Calculated properties

The reaction O-H* + MoO2Cl2 → O-MoO2Cl* + HCl at a full inhibitor layer of (dimethylamino)trimethylsilane (bound by SiMe3(NMe2) + H* → SiC3H9* + C2H7N; 2.8 per nm²), less one molecule per cell, on a-SiO$_{2}$ slab with 4.1 surface OH per nm² (1.45 nm² supercell) was studied in r2SCAN+rVV10 (remark: one patch of a glass that a learned potential made; the slab has a lower form), where its Bader charge on the reacting O atom in the transition state equals -1.41 e, its Bader charge on the reacting H atom in the transition state equals 0.52 e, its Bader charge on the reacting Mo atom in the transition state equals 2.56 e and its Bader charge on the reacting Cl atom in the transition state equals -0.55 e.